Simulation summary

| crystal | symmetry | system | functional | result |
|---|---|---|---|---|
| BiSbTe2Se | - | sheet | r²SCAN | mean distance to the nearest neighbour 2.930 Å; height between the outermost atoms 7.625 Å; lattice constant a 4.264 Å; lattice constant b 7.381 Å; mean distance from Te to its 3 nearest neighbours 3.105 Å; mean distance from Se to its 3 nearest neighbours 2.844 Å |
| InMgSiN3 | Cc, No. 9 | - | mTASK | mean electron mass 0.32 electron masses |